Simulation summary

r2SCAN meta-GGA predicts that rhombohedral Y₇Sc₂₄MoO₄₈ (R3̄) has a modulus of elasticity in shear of 79 GPa and a Young's modulus E of 206 GPa.
r2SCAN meta-GGA predicts that orthorhombic KPdSn₂ (Cmcm) has a modulus of elasticity in shear of 17 GPa and a Young's modulus E of 44 GPa.
r2SCAN+rVV10 gives tetragonal Cd₄MnTeSe₄ (I4̄) a modulus of elasticity in shear of 14 GPa and a Young's modulus E of 39 GPa.
r2SCAN meta-GGA predicts that triclinic CaBi₆O₄(PO₄)₄ (P1̄) has a modulus of elasticity in shear of 41 GPa and a Young's modulus E of 102 GPa.
r2SCAN meta-GGA predicts that monoclinic Rb₁₂O₅F₂ (C2/m) has a modulus of elasticity in shear of 7 GPa and a Young's modulus E of 19 GPa.
r2SCAN+rVV10 predicts that Sr2Hf7O16 (R-3) has a modulus of elasticity in shear of 100 GPa and a Young's modulus E of 257 GPa.
r2SCAN meta-GGA predicts that YPtAl (Pnma) has a modulus of elasticity in shear of 37 GPa and a Young's modulus E of 100 GPa.
r2SCAN+rVV10 predicts that triclinic Ca₅Ge₃O₁₁ (P1̄) has a modulus of elasticity in shear of 41 GPa and a Young's modulus E of 105 GPa.